Calculated properties

HfIrRh2 (P4/mmm, #123) was studied in rev-vdW-DF2, where its heat of formation equals -0.78 eV per atom.
Nb6Cu5Rh (C2/m) was studied in PET-OMat-S (machine-learned potential), where its heat of formation equals 0.01 eV per atom.
Within r2SCAN+SOC, Ti3HfCN3 (P4mm, #99) is found to have a heat of formation of -1.72 eV per atom.
Within HSE06, Rb2Cs2Zn4As3P (Cm, #8) is found to have a heat of formation of -0.51 eV per atom.
Within rVV10, Al5N4 (R-3m, #166) is found to have a heat of formation of -1.02 eV per atom.
Within r²SCAN, Mg2PAs3 (Cmc21, #36) is found to have a heat of formation of -0.34 eV per atom.
HgSnZn2Te4 (I-4, #82) was studied in BEEF-vdW, where its heat of formation equals -0.23 eV per atom.
Within PBEsol, BaTeI (Immm) is found to have a heat of formation of -1.60 eV per atom.